DFT results

ordered AlSb₀.₂₅As₀.₇₅ (space group P4̄3m, cubic) was studied in TPSS, where its heat of formation equals -0.37 eV/atom. ordered Mg₀.₂Zn₀.₈O (space group R3̄m, rhombohedral) was studied in r²SCAN+D3(BJ) (remark: doubtful: it includes the strain energy of another functional's geometry), where its heat of formation equals -1.89 eV/atom. Within r²SCAN+D4, LiCl (space group Pm3̄m, cubic) is found to have a heat of formation of -1.81 eV/atom. As measured, LiCl (cubic, Fm-3m) has a formation enthalpy of -408.8 kJ/mol (298 K). Nb₂C (space group P3̄m1, trigonal) was studied in GGA-PBE, where its heat of formation equals -0.55 eV/atom. Experimentally, Nb2C (Mo2C type, hexagonal, P63/mmc) has a formation enthalpy of -190 kJ/mol (298 K). Within SevenNet-0 (machine-learned potential), GeSnO4 (space group P21/m) is found to have a heat of formation of -1.58 eV/atom. Within r²SCAN, CO₂ (space group P6₄22, hexagonal) is found to have a heat of formation of -0.65 eV/atom. Ba₂ZrHfO₆ (space group P4/mmm, tetragonal) was studied in r²SCAN+rVV10 (remark: doubtful: it includes the strain energy of another functional's geometry), where its heat of formation equals -3.74 eV/atom. Within PET-OMAD-S (machine-learned potential), Au₈WSSe₆ (space group P3m1, trigonal) (remark: doubtful: it includes the strain energy of another functional's geometry) is found to have a heat of formation of 0.38 eV/atom. Tb₆Co₂Ga (space group Immm, orthorhombic) was studied in GGA-PBE, where its heat of formation equals -0.28 eV/atom. NiNb₂Se₆ (space group P4₂/mnm, tetragonal) was studied in GGA-PBE, where its heat of formation equals -0.48 eV/atom. Within PET-OMAD-S (machine-learned potential), Cs2PbSnI6 (space group P4/m) is found to have a heat of formation of -1.12 eV/atom. HfGe₂SiO₈ (space group C2, monoclinic) was studied in GGA-PBEsol, where its heat of formation equals -2.37 eV/atom. Within PET-OMat-S (machine-learned potential), ThCu₂H₂ (space group P6/mmm, hexagonal) is found to have a heat of formation of -0.27 eV/atom. HfN (space group P6₃/mmc, hexagonal) (starting from the NiAs-type structure) was studied in r²SCAN+rVV10 (remark: doubtful: it includes the strain energy of another functional's geometry), where its heat of formation equals -1.70 eV/atom. As measured, HfN (B1, Fm-3m) has a formation enthalpy of -88.2 kcal/mol (298 K). Zr₆CO (space group P312, trigonal) was studied in MACE-MPA-0 (machine-learned potential), where its heat of formation equals -0.92 eV/atom. Within rev-vdW-DF2, Sb2ScAlO6 (space group Pmm2) is found to have a heat of formation of -2.34 eV/atom. ordered Ru₂Ge₀.₅Si₀.₅ (space group P6̄m2, hexagonal) was studied in MACE-MPA-0 (machine-learned potential), where its heat of formation equals -0.09 eV/atom. Ca2Y2CP2 (space group P-6m2) was studied in AM05 (remark: doubtful: it includes the strain energy of another functional's geometry), where its heat of formation equals -0.60 eV/atom. PrNi2As2 (space group P4/nmm) was studied in GGA-PBE, where its heat of formation equals -0.83 eV/atom. Within PET-OMat-S (machine-learned potential), BiS₂ (space group P6₃/mmc, hexagonal) (remark: doubtful: it includes the strain energy of another functional's geometry) is found to have a heat of formation of 0.11 eV/atom. Within rSCAN, Ba3WS6 (space group Fm-3m) (remark: doubtful: it includes the strain energy of another functional's geometry) is found to have a heat of formation of -1.47 eV/atom. WV2ReS8 (space group P-6m2) was studied in PBE+D3(BJ), where its heat of formation equals -0.85 eV/atom. Within GGA-PBE, Ag2SeS (space group R-3m) is found to have a heat of formation of 0.03 eV/atom. MgNbOs₂C₄ (space group P4mm, tetragonal) was studied in PET-OMat-S (machine-learned potential), where its heat of formation equals 0.50 eV/atom. Mg₂PCl (space group P6̄m2, hexagonal) was studied in PBE+D4, where its heat of formation equals -0.96 eV/atom. Within MS2, ThPd₂H₂ (space group P6/mmm, hexagonal) is found to have a heat of formation of -0.49 eV/atom. Within r²SCAN+rVV10, Cr₂SbBr₂I (space group Pmm2, orthorhombic) (remark: doubtful: it includes the strain energy of another functional's geometry) is found to have a heat of formation of -0.66 eV/atom. Hf8Al2C3N3 (space group P-3m1) was studied in PW91 (remark: doubtful: it includes the strain energy of another functional's geometry), where its heat of formation equals -1.19 eV/atom. Within rSCAN, YSc₂Ga₂N₅ (space group R3m, rhombohedral) (remark: doubtful: it includes the strain energy of another functional's geometry) is found to have a heat of formation of -1.29 eV/atom. Pd₂Pt₃Ni₃ (space group Pmmm, orthorhombic) was studied in GGA-PBE (remark: doubtful: it includes the strain energy of another functional's geometry), where its heat of formation equals -0.02 eV/atom. Within GGA-PBEsol, ordered In₀.₆Ga₀.₄Sb (space group R3m, rhombohedral) is found to have a heat of formation of -0.07 eV/atom. W2SSe3 (space group P3m1) was studied in r²SCAN+rVV10 (remark: doubtful: it includes the strain energy of another functional's geometry), where its heat of formation equals -0.68 eV/atom.